Compound & Space group & System & Functional & Remark & Result \\
\hline
Ge & P6$_{3}$/mmc & Ge-site Tl substitution at the I3 (T2) fault lying in the (0001) plane, charge -1 & HSE06 on r2SCAN geometries (VASP) & not checked against measurements & segregation energy at the site closest to the fault plane (negative = bound) -0.005 eV \\
N in place of one Ni atom 0.7 Å below the Si-terminated NiSi2(111) surface & - & N relaxes off the site & RPBE on rescaled rev-vdW-DF2 geometries & the same calculation in rev-vdW-DF2 missed its lab check on pure metals; reference state: a whole plane shifted sideways, so it may depend on the slab's size & energy of segregation from the corresponding site 3.8 Å deep to this site (negative if favorable) -0.55 eV \\
Si-terminated PtSi(011) slab with N substituted at one Si site 3.1 Å below the surface & - & axes b < a < c, N relaxes off the site & BEEF-vdW on rescaled rev-vdW-DF2 geometries & the same calculation in rev-vdW-DF2 missed its lab check on pure metals; a host atom moved far off its site; metastable, as the impurity lies lower away from the site; reference state: a whole plane shifted sideways, so it may depend on the slab's size & energy of segregation from the corresponding site 5.1 Å deep to this site (negative if favorable) 0.01 eV \\
Si & Fd$\bar{3}$m & hydrogen interstitial at a coherent twin boundary (CTB) lying on (111), charge +1 & HSE06 on r2SCAN geometries (VASP) & not checked against measurements & ΔE$_{seg}$, most favourable site in the fault, negative values favouring segregation -0.051 eV \\
Ru & P63/mmc & Al on Ru's site at the top of the slip by 1/3[1-100] on (0001) & RPBE on r2SCAN geometries & not checked against measurements; the reference site may not be converged & segregation energy at the site closest to the fault plane (negative = bound) -0.477 eV \\
substitutional F at the Si site 0.6 Å below the Co/Si-terminated CoSi(100) surface & - & F relaxes off the site & r2SCAN+rVV10 on rescaled rev-vdW-DF2 geometries & the same calculation in rev-vdW-DF2 missed its lab check on pure metals; the slab may have a lower magnetic state; metastable, as the impurity lies lower away from the site & energy of segregation from the corresponding site 4.4 Å deep to this site (negative if favorable) -2.70 eV \\
C in place of one W atom 3.1 Å below the Si-terminated tetragonal WSi2(112) surface & - & C relaxes off the site & rev-vdW-DF2 & this method missed its lab check on pure metals; a host atom moved far off its site; metastable, as a structure with a displaced host atom lies lower; reference state: metastable, as a structure with a displaced host atom lies lower & energy of segregation from the corresponding site 5.1 Å deep to this site (negative if favorable) -0.91 eV \\
CdTe (cadmium telluride) & F$\bar{4}$3m & Ag substituting for Cd at an intrinsic stacking fault (ISF) on (111), charge -1 & PBEsol on r2SCAN geometries & not checked against measurements & dopant segregation energy at the site closest to the fault plane, taken from the side of the polar fault with the lower dopant energy, negative values meaning segregation is favored 0.024 eV; minimum segregation energy over sites near the planar fault, for the side of the polar fault on which the defect has the lower energy, negative if bound to the fault 0.010 eV \\